Calculated properties

Cs₃TeF (No. 221)
functional: GGA-PBEsol
lowest optical phonon at the zone centre (negative if imaginary): 31.98 cm⁻¹

intermetallic Ru₂Ni (No. 164), +1.6% biaxial strain in the (0001) plane
functional: GGA-PBEsol
volume: 12.9 Å³/atom

intermetallic WRuAl₂ (No. 40)
functional: GGA-PBEsol
lowest optical phonon at the zone centre (negative if imaginary): 77.26 cm⁻¹
electron-phonon coupling constant λ: 0.656
electrons' mean free path at 300 K: 1.961 nm

Ni2AuGa (P4/mmm)
functional: rSCAN
volume: 12.9 Å³/atom

ScLiO2 (R-3m)
functional: GGA-PBEsol
volume: 12.4 Å³/atom

CsRbN3I (P4212)
functional: PET-MAD-S 1.6 (machine-learned potential)
bulk modulus: 16 GPa

intermetallic YZr₅Al₄ (No. 123)
functional: PET-OMat-S (machine-learned potential)
elastic constant C44: 58.35 GPa
Poisson's ratio (Hill average): 0.293
longitudinal speed of sound in a polycrystal: 5.215 km/s
transverse speed of sound in a polycrystal: 2.821 km/s
elastic Debye temperature: 340.8 K

intermetallic NbCu₂Al (No. 99)
functional: MACE-MPA-0 (machine-learned potential)
volume: 14.1 Å³/atom

SrAl₂Po₄ (No. 97)
functional: GGA-PBEsol
volume: 34.4 Å³/atom

Ga₂AsN (No. 8)
functional: r²SCAN+rVV10
energy of mixing from GaN and GaAs in the P63mc structure: 196.8 meV/atom

Si₃C (No. 160), at 2.5 GPa
functional: GFN1-xTB (tight binding)
volume: 15.9 Å³/atom

Na₂CaGeCl₆ (No. 146)
functional: vdW-DF-C09
shear modulus (Hill average): 8.50 GPa
Young's modulus (Hill average): 23.56 GPa
elastic constant C11: 48.44 GPa
elastic constant C12: 31.26 GPa
elastic constant C13: 29.05 GPa

Li3TaS3Te (R3m)
functional: SevenNet-0 (machine-learned potential)
elastic constant C44: 10.62 GPa
Poisson's ratio (Hill average): 0.233
longitudinal speed of sound in a polycrystal: 2.829 km/s
transverse speed of sound in a polycrystal: 1.670 km/s
elastic Debye temperature: 176.8 K

Mo2Ga (I4/mmm)
functional: TPSS
volume: 15.3 Å³/atom

ordered Mg₀.₇₅Zn₀.₂₅O (No. 65), at 2 GPa
functional: DD-r²SCANH
calculated smallest direct gap: 6.998 eV

intermetallic MnRh₂Al₃ (No. 123), +3% biaxial strain in the (110) plane
functional: TPSS
calculated band gap: 0.00 eV